At the DD-PBE0 on HSE06 geometries level, the As_C-Cᵢ associate in C [Fd3̄m] (charge 0, spin 1/2, about Cs symmetry, nucleus: C with 4 C at 1.38 to 1.55 Å, 1.38 Å from the atom with the most spin) (remark: its atoms moved far from the named sites) shows an isotropic ¹³C hyperfine coupling constant of -22.6 MHz, a dipolar part of the ¹³C hyperfine interaction, (A∥ − A_iso)/2 of -1.80 MHz and a spin density integrated over the atom's Voronoi cell of 0.004 electrons.
At the LAK on r2SCAN geometries level, an O atom (bonded to 1 In and 2 Ga; 3.65 Å from the defect) at an O vacancy with one H 3.6 Å away (charge -1; as H on metal; the missing O was bonded to 1 Ga and 3 Zn; the metals nearest to the vacant site are Zn at 1.2 Å, Ga at 1.6 Å, Zn at 2.4 Å, Ga at 3.0 Å and Ga at 3.5 Å) in non-crystalline In–Ga–Zn oxide with [In]:[Ga]:[Zn] = 1:3:2 (remark: such values missed their lab check; a learned potential made the glass; metals trap two of the electrons, and in HSE06 such forms are almost never as stable as charge +1) shows a ¹⁷O QCC (C_Q) of 5.25 MHz.